DFT results

Compound, Symmetry, Case, Method, Remark, Result
Sn0.875Mn0.125S, Pnma, random alloy, r²SCAN+rVV10, "The cell didn't keep the structure that is given, since its atoms moved up to 1.0 Å from their sites and its layers have bonded to each other (one Mn-S contact between them has closed from 3.42 to 2.52 Å), so its values are those of a distorted form", mean lengths of the given structures bonds (Sn–S) 2.67 Å; mean lengths of the given structures bonds (Mn–S) 2.46 Å
Ge0.875Rh0.125Se, Pnma, random alloy, r²SCAN+rVV10, "The cell didn't keep the structure that is given, since its layers have bonded to each other (one Rh-Se contact between them has closed from 3.13 to 2.43 Å), so its values are those of a distorted form", mean lengths of the given structures bonds (Ge–Se) 2.56 Å; mean lengths of the given structures bonds (Rh–Se) 2.59 Å